Calculated properties

| compound | symmetry | system | method | result |
|---|---|---|---|---|
| LiBiO3 (lithium bismuthate) | #167 | (11-20) surface plane, film 5.4 angstroms in thickness | LDA | valence band maximum below the vacuum level 7.3 eV |
| Ba2S3 | #109 | (110) surface plane, film 6.2 angstroms in thickness | r2SCAN | CBM depth below vacuum 2.1 eV |